First-principles data

Crystal, Space group, Case, Functional, Remark, Surface energy σ [J m-2]
Pb2ZrTiO6, R3, (01-12) surface, r2SCAN, perhaps lowered by a distortion, 0.99
tetragonal CuNb2Si2, P4/mbm, (310) surface plane, r2SCAN, -, 1.80
Cd2Sn2As3P, C2, (210) surface, r2SCAN, -, 0.62
MgCd2S3, Cmc21, (100) surface, r²SCAN+rVV10, -, 0.56
monoclinic Ag2SiS3, P2_1/c, (100) surface plane, PBEsol, perhaps lowered by a distortion, 0.27
orthorhombic IrSc3Si3, Pnma, (101) surface plane, r2SCAN, -, 1.59
rhombohedral Ga2Zn3O6, R3m, (10-11) surface plane, r2SCAN, -, 1.13
double perovskite RuLa2LiO6, -, (100) surface plane, r2SCAN, -, 1.06
tetragonal InPt7Ca2P3, I-4m2, (116) surface plane, r2SCAN, -, 1.05
monoclinic Hf8ON2, C2/m, (111) surface plane, r2SCAN, -, 2.19
Cu2CdGeSe2S2, Pmn21, (010) surface, r2SCAN, -, 0.19
MgCaSi2O6 diopside, -, (13-1) surface plane, r2SCAN, -, 1.22
La4GeTe3, I4/mmm, (101) surface, r2SCAN, -, 0.67
tetragonal MnMo5, P4/mmm, (101) surface plane, r2SCAN, -, 3.06
rhombohedral SnIn4Se8, R3m, (01-12) surface plane, r²SCAN+rVV10, -, 0.30
cubic InCu2Tb, Fm-3m, (211) surface plane, PBEsol, -, 1.44